We ran PBEsol on tetragonal Rh₅Zr₄Mg (P4/mmm, No. 123) and found that its formation energy per atom is -0.7 eV atom⁻¹. When V3Ga2N (P4132) is calculated with r2SCAN, the formation energy per atom is -0.7 eV atom⁻¹. We ran PET-MAD-S 1.6 (machine-learned potential) on rhombohedral BiYLaTe (R3m, No. 160) and found that its formation energy per atom is -1.5 eV atom⁻¹. We ran HSE06 on WSeTe (Pmmn) (remark: doubtful: it includes the strain energy of another functional's geometry) and found that its formation energy per atom is -0.4 eV atom⁻¹. When trigonal Ba₃Se₂Po (P3̄m1, No. 164) is calculated with PET-MAD-S 1.6+D3(BJ) (machine-learned potential), the formation energy per atom is -2.3 eV atom⁻¹. When La2AgGa2 (P4/mbm) is calculated with PBEsol, the formation energy per atom is -0.5 eV atom⁻¹. When Fe2CrCSn (P4/mmm) is calculated with HSE06 (remark: doubtful: it includes the strain energy of another functional's geometry), the formation energy per atom is 0.3 eV atom⁻¹. We ran r2SCAN on FeCo3Ni12 (Amm2) and found that its formation energy per atom is 0.0 eV atom⁻¹. We ran PBEsol on ThSi2-type YSi₂ and found that its formation energy per atom is -0.6 eV atom⁻¹. We ran HSE06 on monoclinic BaSeP₂O₈ (C2/m, No. 12) and found that its formation energy per atom is -2.1 eV atom⁻¹. When Sr4TaSbN2O6 (Amm2) is calculated with HSE06, the formation energy per atom is -2.3 eV atom⁻¹. When trigonal SiBiTe₃ (P3̄1m, No. 162) is calculated with r²SCAN+D3(BJ), the formation energy per atom is -0.2 eV atom⁻¹. We ran PBEsol on RhIn3 (Pnma) and found that its formation energy per atom is -0.3 eV atom⁻¹. When monoclinic SnPb₂CaTe₃S (Pm, No. 6) is calculated with r2SCAN, the formation energy per atom is -0.8 eV atom⁻¹. When tetragonal Al₂AuCuSe₄ (I4̄, No. 82) is calculated with WC (remark: doubtful: it includes the strain energy of another functional's geometry), the formation energy per atom is -0.5 eV atom⁻¹. We ran r²SCAN+D4 on tetragonal AuFrI₂Cl (I4/mmm, No. 139) (remark: doubtful: it includes the strain energy of another functional's geometry) and found that its formation energy per atom is -1.1 eV atom⁻¹. We ran PBEsol on monoclinic Cd₄Mg₂S₄TeSe (Cm, No. 8) and found that its formation energy per atom is -0.8 eV atom⁻¹. We ran r²SCAN+SOC on hexagonal Sc₄As₃Te (P6₃/mmc, No. 194) (remark: doubtful: it includes the strain energy of another functional's geometry) and found that its formation energy per atom is -1.6 eV atom⁻¹. When tetragonal Ir₂Mg₂Si (P4/mbm, No. 127) is calculated with TM (remark: doubtful: it includes the strain energy of another functional's geometry), the formation energy per atom is -0.5 eV atom⁻¹. We ran PBEsol on Fe2Co2PtNi (P-3m1) and found that its formation energy per atom is 0.0 eV atom⁻¹. We ran SCAN+rVV10 on rhombohedral Sn₂Ag₂Mg₂Sr (R3̄m, No. 166) (remark: doubtful: it includes the strain energy of another functional's geometry) and found that its formation energy per atom is -0.4 eV atom⁻¹. We ran PBEsol on NaAgGaAlO4 (I-4) and found that its formation energy per atom is -1.9 eV atom⁻¹. We ran LDA on hexagonal SnNiMn (P6₃/mmc, No. 194) (remark: doubtful: it includes the strain energy of another functional's geometry) and found that its formation energy per atom is 0.0 eV atom⁻¹. When Ca2Zn3 (Immm) is calculated with BEEF-vdW (remark: doubtful: it includes the strain energy of another functional's geometry), the formation energy per atom is -0.3 eV atom⁻¹.